Calculated properties

Task: estimate the DFT-PBE result for the (100) surface of TiTaGe2Si2 [C2] (8.5 Å film).
Answer: vacuum work function 4.41 eV

Task: estimate the DFT-r2SCAN result for the ZnMgO2(010) surface [Pmc21, no. 26] (11.2 Å thick film).
Answer: specific surface energy 1.42 J m⁻²

Q: What does HSE06@PBE give for a Se substitutional on Cl (site 2 of 2) in RbCsO6Cl2 [R3m, no. 160] (1 out of 6)?
A: The theoretical largest energy gap near the Fermi level is 4.363 eV, the theoretical electronic gap between occupied and empty levels is 2.053 eV, the net spin magnetic moment per cell is 1 μ_B and the largest local magnetic moment (spin contribution) is 0.145 μ_B.

Q: What does AM05 give for BiAl2Ni12Sb [Fmm2, no. 42] (remark: doubtful: it includes the strain energy of another functional's geometry)?
A: The enthalpy of formation is -0.23 eV per atom.